First-principles data

Crystal & System & Theory & Remark & min. I-Zr bond length (to surface) [Å] & max. I-Zr bond length (adsorbate-substrate) [Å] & Height above the topmost non-hydrogen atom of the adsorbate-free surface [Å] \\
\hline
clean monoclinic ZrO2(-111) surface & I atom (bonded to 2 Zr of the surface) of reacted TiI4 (split into I3Ti (on O and Zr) and I (on Zr)), adsorbed at a surface density of 0.75 × 10¹⁴ per cm² & r²SCAN+rVV10 & other products may be lower & 2.97 & 3.36 & 1.4 \\